Compound, Space group, Case, Method, Result
orthorhombic SrLi2Br4, "Imma, no. 74", (100) slab, DFT-r2SCAN, surface energy σ 0.17 J/m²
BiAuO2, Immm, -, HSE06 with spin-orbit coupling, offset of the lowest direct bandgap above the fundamental bandgap (HSE06 hybrid functional with spin–orbit interaction) 0.05 eV; SOC-induced band gap narrowing (HSE06) 0.21 eV
trigonal Al4HfSi2C6, "P-3m1, no. 164", -, DFT-HSE06, calculated min. direct gap 0.84 eV; calculated energy gap including spin-orbit interaction 0.13 eV
cubic Sb4SiSe4S4, "F-43m, no. 216", -, r2SCAN+U, formation energy -0.36 eV atom⁻¹
hexagonal Nb2TiS6, "P63/mcm, no. 193", "(0001) slab, slab: large", "BEEF-vdW, on RPBE's structures", adsorption energy ΔE_H calculated with the BEEF-vdW functional 0.12 eV
orthorhombic RhPO4, "Pnma, no. 62", -, DFT-r2SCAN, K0 142 GPa
trigonal Nb4Ti4Sc2NaN11, "P-3m1, no. 164", -, DFT-r2SCAN, formation energy -1.66 eV atom⁻¹
triclinic Sn5Mg4La10O30, "P-1, no. 2", -, DFT-r2SCAN, atomic volume 13.3 Å³ per atom
Cr7Nb5O24, Cmm2, -, DFT-r2SCAN, K0 229 GPa
MgAl6SiAs8, P-421m, (103) surface, DFT-r2SCAN, surface energy σ 0.96 J/m²
Li2Mg12InGaS16, P4/mmm, -, DFT-r2SCAN, shear elastic modulus 53 GPa; modulus of elasticity 129 GPa
monoclinic GeTeSe, "Cc, no. 9", -, r2SCAN+rVV10, atomic volume 30.7 Å³ per atom